Computed values

r²SCAN run on Cu (copper) (Fm3̄m, no. 225), diffusion of the Ge_Cu-V_Cu complex, fcc finished: migration barrier (in all three dimensions) = 0.80 eV, top of the highest hop in which the guest moves = 0.58 eV, activation energy of diffusion = 1.73 eV, vacancy formation energy = 1.18 eV, solute-vacancy binding energy (positive if they attract) = 0.25 eV; vs expt.: Cu (phase not stated): activation energy of diffusion = 1.941 eV (single crystal, for Ge, 926 to 1288 K, radioactive tracer)
r²SCAN run on YCoGe (Pnma, no. 62), (101) surface, outermost layer YGe, subsurface Y finished: tensile surface stress averaged over directions = 1.5 N/m
r2SCAN+U+rVV10 run on NiAu₂F₈ (C2, no. 5) finished: exfoliation energy = 21.4 meV/Å², exfoliation energy = 58 meV/atom, layer ionisation energy = 8.46 eV
r2SCAN with HSE06 band edges run on Sr₂MgWO₆ (strontium magnesium tungstate) (I4/m, no. 87), O vacancy (VO), site multiplicity 8, Wyckoff letter h, frac. coords 0.22 0.29 0 (remark: further charges may be stable) finished: zero phonon line (hole capture at charge +1) = 3.46 eV, relaxation energy (hole capture at charge +1) = 1.28 eV, mean phonon energy (hole capture at charge +1) = 56 meV, lower bound on the Huang Rhys factor (hole capture at charge +1) = 22.9, classical barrier to nonradiative capture (hole capture at charge +1) = 0.93 eV, emission peak if radiative (hole capture at charge +1) = 2.18 eV
r²SCAN run on HfZrO₄ (HZO) (Pc, no. 7), Ta–Si defect pair (TaHf–SiHf), ordered alloy (remark: some electrons of Si_Hf–Ta_Hf(-4) may be the host's own; Si_Hf–Ta_Hf(-4) may not be converged) finished: metastable transition level above valence band (-3/-4) = 4.50 eV
r²SCAN run on scheelite-type silver pertechnetate, (101) surface, outermost layer Ag, subsurface O, from the bulk band edges finished: ionization energy = 6.73 eV
r2SCAN+U run on TaMoO₄ (Cmmm, no. 65), (111) surface, outermost layer 2 O, subsurface TaMo, from the bulk band edges finished: electron affinity = 4.07 eV
HSE06 run on Cs₂PtH₆ (Fm3̄m, no. 225), (111) surface, outermost layer Cs, subsurface 3 H, from the bulk band edges finished: ionization energy = 5.50 eV